Computed values

1. monoclinic As2 Au1 In1 [P2/m]: optB88-vdW (remark: doubtful) ⟨vF⟩ 6.283 10⁵ m/s
2. monoclinic Ag1 Hg2 In1 Se3 Te1 [Cm]: PET-MAD-S 1.6 (machine-learned potential) average volume per atom 30 A^3/atom
3. tetragonal Ag1 Co1 Mg2 [P4/mmm]: PBEsol+DMFT max. long-lived d moment (PM state) 0.376 μB, maximum short-time (τ = 0) d-shell moment 1.334 μB, quasiparticle mass renormalization 1.698
4. monoclinic Ba2 Ge3 Rh2 Si3 [C2]: BEEF-vdW average volume per atom 21 A^3/atom
5. rhombohedral Dy1 K1 Te2 [R3̄m]: r²SCAN DOS near EF (about ±0.2 eV) 1.180 states/eV per atom, ⟨vF⟩ 0.818 10⁵ m/s, spin polarization near the Fermi level -86.39 %, max. atomic spin moment ms 4.788 μB
6. orthorhombic Ge6 Pd1 Pt1 Sr2 [Amm2]: optB88-vdW DOS near EF (about ±0.2 eV) 0.370 states/eV per atom
7. rhombohedral Cu3 Nb1 Se3 Te1 [R3m]: HISS theoretical minimum direct band gap 2.761 eV
8. monoclinic Se4 Sn1 Y2 [C2/m]: LDA ΔEf -1.4 eV atom⁻¹